{"compound": "Al4P3As", "space_group": "Amm2", "method": "r²SCAN+D4", "E_form [eV/atom]": -0.70}
{"compound": "BiFeAl2O6", "space_group": "R3", "method": "PBE", "remark": "not the ground state; doubtful: it includes the strain energy of another functional's geometry", "E_form [eV/atom]": -1.93}
{"compound": "InSc3O6", "space_group": "Pm", "method": "rSCAN", "remark": "doubtful: it includes the strain energy of another functional's geometry", "E_form [eV/atom]": -3.22}
{"compound": "Li1 Pt7", "space_group": "Fm-3m", "method": "PET-OMat-S (machine-learned potential)", "E_form [eV/atom]": -0.26}